According to DFT-LDA, ordered Zr0.25Ti0.75S2 in R-3m (under 6 GPa) (remark: without LO-TO splitting) has a top optical phonon of 403 cm⁻¹.
At the GFN1-xTB (tight binding) level, InGa3P3Sb in R3m (-0.5% biaxial strain in the (0001) plane) shows an energy relative to the unstrained cell of 0.519 meV/atom and a mean in-plane stress, positive in tension of -0.688 GPa.
At the r2SCAN meta-GGA level, Br5ClIn2Tl2 in P1 shows an energy of formation of -1.1 eV per atom.
According to MACE-MPA-0 (machine-learned potential), KHg2GaTe4 in I-42m (remark: without LO-TO splitting) has a top optical phonon of 191 cm⁻¹.
At the r2SCAN meta-GGA level, ordered Ba0.5Ca0.5N2 in C2 (-2% (001) biaxial strain) shows a lowest optical phonon at the zone centre (negative if imaginary) of 122.9 cm⁻¹.
At the r2SCAN meta-GGA level, CaF8Hg3 in Pm-3m shows a transverse speed of sound in a polycrystal of 1.784 km/s and an elastic Debye temperature of 248.1 K.
According to PET-OMAD-S (machine-learned potential), LiCo2Ge in Fm-3m (remark: without LO-TO splitting) has a top optical phonon of 504 cm⁻¹.
According to PET-MAD-S 1.6 (machine-learned potential), RhSc3Si2Y3 in P-62m has a lowest optical phonon at the zone centre (negative if imaginary) of 80.89 cm⁻¹.
According to HSE06 hybrid DFT, Ca3Ga2SrZn6 in R3m has a calculated band gap of 0.0 eV.
According to PBEsol+D3(BJ), AlGaIn2O6 in P-6m2 has a mean electron mass of 0.23 electron masses.
At the r2SCAN meta-GGA level, AuHfZr2 in P4/mmm shows an energy of formation of -0.3 eV per atom.
According to PET-OMAD-S+D3(BJ) (machine-learned potential), α-CF4 in C2/c has a lowest optical phonon at the zone centre (negative if imaginary) of 18.60 cm⁻¹.
According to HSE06 hybrid DFT, SiZn2 in Fm-3m (+1% (001) biaxial strain) (remark: without LO-TO splitting) has a top optical phonon of 225 cm⁻¹.
According to DFT (PBEsol), Al5NbTi2 in Pmm2 has a lowest optical phonon at the zone centre (negative if imaginary) of 166.1 cm⁻¹, an electron-phonon coupling constant λ of 0.284 and an electrons' mean free path at 300 K of 8.118 nm.
At the BEEF-vdW level, BCo3Zr in Pm-3m shows a lowest optical phonon at the zone centre (negative if imaginary) of 122.3 cm⁻¹.
According to r2SCAN meta-GGA, KLuO2 in R-3m has a calculated smallest direct gap of 4.303 eV.